Simulation summary

At the MACE-MPA-0 (machine-learned potential) level, In4La2Pb2Rh (I4/mmm) shows a lowest zone-centre optic mode frequency (negative when imaginary) of 36.86 cm-1.